When the rubidium lanthanum thallium selenide RbLa2TlSe4 in P-6m2, hexagonal is calculated with r2SCAN, the direction-averaged hole mass m_h (harmonic mean) is 1.092 m0.

We ran r²SCAN+rVV10 on intermetallic Ti5Cu4Al in P4/mmm, tetragonal (same cell size and shape as Ti5Ru4Al) and found that its magnetic moment per atom is 0.40 μB per atom.

We ran rev-vdW-DF2 on Sn2TaS4Se2 in P3m1, trigonal and found that its average volume per atom is 23.0 A^3/atom.

When TiHf2SSe5 in P3m1, trigonal (biaxially strained by +1.5% in the (0001) plane, cell otherwise fixed) is calculated with r²SCAN+D3(BJ), the energy relative to the unstrained structure is 4.629 meV/atom and the average of the two in-plane principal stresses (tension taken as positive) is 2.209 GPa.

When Sc4GaC2Bi in P-6m2, hexagonal (same cell size and shape as Sc4GaC2Sb) is calculated with BEEF-vdW, the calculated electronic band gap is 0.00 eV.

We ran r2SCAN on the silver cerium nitride Ag2CeN2 in P-3m1, trigonal (-1.2% (0001) biaxial strain) and found that its cell length a is 3.587 Å, its unit cell dimension c is 6.743 Å, its theoretical density is 8.485 g/cm³, its mean nearest-neighbour (NN) spacing is 2.399 Å, its distance from nitrogen to the closest atom in its first coordination shell is 2.383 Å and its distance from nitrogen to the furthest atom in its first coordination sphere is 2.423 Å.

When intermetallic Mn5FeCo6 in Cmmm, orthorhombic is calculated with PBEsol, the average volume per atom is 11.1 A^3/atom.

When BaMn2PSb in I4mm is calculated with PBEsol, the average volume per atom is 20.5 A^3/atom.

We ran r2SCAN on the scandium iridium silicide ScIrSi3 in I4mm, tetragonal and found that its average volume per atom is 16.2 A^3/atom.

We ran PBEsol on GeSi3O8 in P2/m and found that its cell length a is 4.248 Å, its b is 2.734 Å, its unit cell dimension c is 8.518 Å, its theoretical density is 4.782 g/cm³, its mean nearest-neighbour (NN) spacing is 1.792 Å and its cell angle beta (conventional cell) is 90.27 °.

We ran PET-OMAD-S (machine-learned potential) on the platinum palladium silicide PtPdSi2 in P2_1/m, monoclinic (+3.6% (010) biaxial strain) and found that its energy relative to the unstrained structure is 17.89 meV/atom and its average of the two in-plane principal stresses (tension taken as positive) is 5.466 GPa.

We ran GLLB-SC on CdBaPCl in R3m, rhombohedral (same cell size and shape as BaSrPCl) and found that its calculated minimum direct band gap is 1.966 eV.

We ran rev-vdW-DF2 on 1T-tantalum(IV) sulfide (uniaxially strained by -2% along [11-20]) and found that its density of electronic states g(E) within roughly 0.2 eV on either side of the Fermi level is 0.468 states/eV per atom, its Fermi-surface average of v_F is 5.576 10⁵ m/s, its energy relative to the unstrained structure is 4.140 meV/atom and its uniaxial stress σ (positive in tension) is -3.487 GPa.

We ran MACE-MPA-0 (machine-learned potential) on the uranium cobalt germanide UCoGe in P6_3/mmc, hexagonal and found that its heat of formation is -0.31 eV/atom.

When GaAgClBr3 in P1, triclinic is calculated with HSE06 (remark: doubtful: it includes the strain energy of another functional's geometry), the heat of formation is -0.93 eV/atom.

When FeCN2 in Cmcm is calculated with HSE06 (remark: doubtful), the calculated electronic band gap is 1.64 eV.

We ran r2SCAN on Ag4CaBa3Se2Te2F4 in I4mm, tetragonal (biaxially strained by +2.4% in the (001) plane, cell otherwise fixed) and found that its energy relative to the unstrained structure is 8.199 meV/atom and its average of the two in-plane principal stresses (tension taken as positive) is 2.490 GPa.

As measured, InN (P63mc) has a band gap of 0.7 eV (approximate). When rock-salt indium(III) nitride is calculated with HSE06, the calculated minimum direct band gap is 1.940 eV.

We ran LDA on intermetallic TiFePtZn in F-43m, cubic and found that its calculated electronic band gap is 0.00 eV.

When W2AlInO8 in Cm is calculated with PBEsol, the calculated electronic band gap is 0.84 eV.

We ran SOGGA on intermetallic Pd12AuSn3 in P4/mmm, tetragonal and found that its average volume per atom is 15.4 A^3/atom.

We ran HSE06 on intermetallic Cu3Co2PtNi2 in Fmmm, orthorhombic (remark: doubtful: it relaxed to a cell whose proportions differ from the given one's by over 8%) and found that its density of electronic states g(E) within roughly 0.2 eV on either side of the Fermi level is 0.288 states/eV per atom, its DOS spin polarization near E_F is -21.80 % and its max. atomic spin moment m_s is 2.087 μB.

When C4H4N6O5 in P2_1/c, monoclinic is calculated with rVV10, the calculated minimum direct band gap is 1.338 eV.

We ran PBEsol+DMFT on Zr2Mn2CSi2 in I4/mmm, tetragonal and found that its maximum dynamically screened moment of a d shell in the paramagnetic state is 0.821 μB, its largest instantaneous d-shell magnetic moment is 2.026 μB and its mass enhancement m*/m is 2.014.

We ran rSCAN on mercury(II) metavanadate in Amm2, orthorhombic and found that its calculated minimum direct band gap is 1.597 eV.

When the cesium rubidium gold selenide CsRbAu6Se4 in Cm, monoclinic is calculated with SevenNet-l3i5 (machine-learned potential), the K_0 is 31 GPa.

When trirutile-type Bi2MgO6 is calculated with r²SCANh, the strong-absorption edge at α = 10 × 10⁴ cm⁻¹ is 2.685 eV, the reflectance at 589 nm is 18.58 %, the n(589 nm) is 2.464, the extinction coefficient κ (λ = 589 nm) is 0.324, the n(193 nm) is 1.856 and the extinction coefficient κ (λ = 193 nm) is 0.817.

We ran r2SCAN on Sn2GeSi5 in Imm2, orthorhombic and found that its heat of formation is 0.14 eV/atom.

When C20H14N2 in P-1, triclinic is calculated with rVV10 (remark: doubtful: the cell isn't fully relaxed), the direction-averaged hole mass m_h (harmonic mean) is 2.960 m0.

When AlGa2B2As5 in R3m, rhombohedral (R3m-ordered, unlike-pair fraction 20%) is calculated with SevenNet-0 (machine-learned potential), the E_rel (reference: R3m ordering, 40% unlike pairs) is 6.293 meV/atom.

We ran LC-ωPBE on Cu2KPO4 in I-42m, tetragonal and found that its calculated minimum direct band gap is 8.441 eV.

As measured, unstrained NaInO2 (R-3m) has a band gap of 3.9 eV (powder). We ran HSE06 on sodium indate in R-3m, rhombohedral (uniaxially strained by -2.4% along [1-100]) and found that its calculated electronic band gap is 3.60 eV.